{"formula": "Co6GaSn", "sg": "P4/mmm", "case": "(112) slab", "xc": "r2SCAN meta-GGA", "work function Φ [eV]": 4.8}